{"formula": "hexagonal Na3TaNb2O6", "sg": "P-6m2", "xc": "r2SCAN meta-GGA", "theoretical bandgap energy [eV]": 1.59}
{"formula": "orthorhombic NiPd3O4", "sg": "Pmmm", "xc": "r2SCAN+U", "theoretical bandgap energy [eV]": 0.00}
{"formula": "tetragonal Sc4AlN4", "sg": "I4/mmm", "xc": "r2SCAN meta-GGA", "theoretical bandgap energy [eV]": 0.00}
{"formula": "rhombohedral Ag3Au3Ge10P12", "sg": "R3m", "xc": "r2SCAN meta-GGA", "theoretical bandgap energy [eV]": 0.62}
{"formula": "In2Si2O7", "sg": "P21/c", "xc": "r2SCANh", "theoretical bandgap energy [eV]": 4.30}
{"formula": "orthorhombic La3Bi2Te", "sg": "Immm", "xc": "r2SCAN meta-GGA", "theoretical bandgap energy [eV]": 0.00}
{"formula": "monoclinic Pb4TiSn2TeO13", "sg": "P21", "xc": "r2SCANh", "theoretical bandgap energy [eV]": 2.46}
{"formula": "monoclinic KNaCaSiS4", "sg": "P2", "xc": "HSE06 hybrid DFT", "theoretical bandgap energy [eV]": 4.04}